DFT results

Calculations on AuSr2Ge2 (C2/m) with r²SCAN yield an interband ε2 (0.5 eV) of 14, an interband ε2 (0.75 eV) of 12, an interband ε2 (1 eV) of 15, an interband ε2 (1.25 eV) of 14, an interband ε2 (1.5 eV) of 13 and an interband ε2 (2 eV) of 11.